{"compound": "alpha-Al2O3", "system": "F_{i} center, charge state -1", "method": "r2SCAN", "distance from F to Al (the 2 nearest Al) [Å]": 1.79, "stretching force constant between F and Al (the 2 nearest Al) [eV/Å²]": 7.3, "distance from F to O (the 6 nearest O) [Å]": 2.18, "stretching force constant between F and O (the 6 nearest O) [eV/Å²]": 9.7}
{"compound": "zinc-blende AlP", "space_group": "F-43m", "system": "F_{P} center, uncharged defect, fluorine relaxed away from the ideal site, effectively an interstitial with an adjacent vacancy", "method": "r2SCAN", "distance from F to Al (the 2 nearest Al among the neighbors of F and of its starting site) [Å]": 1.86, "stretching force constant between F and Al (the 2 nearest Al among the neighbors of F and of its starting site) [eV/Å²]": 4.5, "distance from F to Al (the 3rd to 4th nearest Al among the neighbors of F and of its starting site) [Å]": 3.11, "stretching force constant between F and Al (the 3rd to 4th nearest Al among the neighbors of F and of its starting site) [eV/Å²]": 0.3}
{"compound": "B3 AlAs", "system": "F_{As} center, uncharged defect, fluorine relaxed away from the ideal site, effectively an interstitial with an adjacent vacancy", "method": "PBEsol", "distance from F to Al (the 2 nearest Al among the neighbors of F and of its starting site) [Å]": 1.88, "stretching force constant between F and Al (the 2 nearest Al among the neighbors of F and of its starting site) [eV/Å²]": 3.4, "distance from F to Al (the 3rd to 4th nearest Al among the neighbors of F and of its starting site) [Å]": 3.16, "stretching force constant between F and Al (the 3rd to 4th nearest Al among the neighbors of F and of its starting site) [eV/Å²]": 0.2}